wurtzite BeO, Cu atom occupying a Be lattice site (Cu$_\text{Be}$) | r2SCAN (remark: the spin is unsure) | number of unpaired electrons in the +1 charge state 2 | number of unpaired electrons in the 0 charge state 1 | number of unpaired electrons in the -1 charge state 0.0 | number of unpaired electrons in the -3 charge state 0.0 | μ_Cu in the PAW sphere at defect charge state q = +1 0.95 μB | μ_Cu in the PAW sphere at defect charge state q = 0 0.70 μB